DFT results

We ran transition-state theory on rev-vdW-DF2//r2SCAN+rVV10 on diethyl disulfide adsorbed on clean TiN(100) surface (surface cell area 1.16 nm²) (remark: not checked against measurements) and found that its Arrhenius E_des for intact molecular desorption at 250 °C is 0.84 eV, its common logarithm of k_des in s⁻¹ for the molecularly adsorbed species leaving intact at 150 °C is 7.2, its common logarithm of k_des in s⁻¹ for the molecularly adsorbed species leaving intact at 250 °C is 9.2, its common logarithm of k_des in s⁻¹ for the molecularly adsorbed species leaving intact at 350 °C is 10.4 and its common logarithm of k_des in s⁻¹ for the molecularly adsorbed species leaving intact at 450 °C is 11.3.